Simulation summary

Formula	Symmetry	Theory	g(EF) [per eV per atom]
NiPt3Al4	R3	r2SCAN meta-GGA	0.17
Co9La2Mg	R3m, rhombohedral	r2SCAN meta-GGA	0.92
AlBaGaZn2	I-4m2, tetragonal	r2SCAN meta-GGA	0.40
Er3NiAl3Ge2	P-62m	r2SCAN meta-GGA	0.42
InNbNi	I4mm, tetragonal	r2SCAN meta-GGA	0.80
Ni3Rh2	R-3m, rhombohedral	r2SCAN meta-GGA	0.95
HoOs2Si2	I4/mmm, tetragonal	r2SCAN meta-GGA	0.51
Ba2NbO6Ru	Fm-3m, cubic	r2SCAN meta-GGA	0.35
GeSe3Sn	P-31m, trigonal	r2SCAN+rVV10	0.44
B2Cu2N3Y3	I4/mmm, tetragonal	r2SCAN meta-GGA	0.25
Ca5GePt2	I4/mcm, tetragonal	r2SCAN meta-GGA	0.55
Sc2RuAuC	P4/mmm	r2SCAN meta-GGA	0.58
FeIr6Ru2	C2/m, monoclinic	r2SCAN meta-GGA	0.89
Ir2La	Fd-3m, cubic	r2SCAN meta-GGA	0.31
PSnSr	P4/nmm, tetragonal	r2SCAN+rVV10	0.27
LiNdSn	P63mc, hexagonal	r2SCAN meta-GGA	0.17
W5Sb4	I4/m	r2SCAN meta-GGA	0.52
tantalum dihydride (TaH2)	Fm-3m, cubic	r2SCAN meta-GGA	0.34
Mo5Nb5V2	C2/m, monoclinic	r2SCAN meta-GGA	0.72
Al3Ba2	Immm, orthorhombic	r2SCAN meta-GGA	0.59
CoNi3Si8	Pm-3m, cubic	r2SCAN meta-GGA	0.14
AgAu2La	Pmmn, orthorhombic	r2SCAN meta-GGA	0.42
Ca6Se8Y	Fm-3m, cubic	r2SCAN+rVV10	0.48
CFeMgY2	P4/mmm, tetragonal	r2SCAN meta-GGA	0.70
CrPd12Ag3	P4/mmm	r2SCAN meta-GGA	1.22
Al2Mn2V3	R-3m, rhombohedral	r2SCAN meta-GGA	0.22
CaPtSi2Zn	I-4m2, tetragonal	r2SCAN meta-GGA	0.28
Cr5P3Ti	P21/m, monoclinic	r2SCAN meta-GGA	0.46
NiPt4Rh5	P4/mmm, tetragonal	r2SCAN meta-GGA	1.35
Cu4Ni3Zn	C2/m, monoclinic	r2SCAN meta-GGA	0.47
IrRhTa	P63/mmc, hexagonal	r2SCAN meta-GGA	0.65
C3Hf2S3Ti4	C2/c, monoclinic	r2SCAN meta-GGA	0.23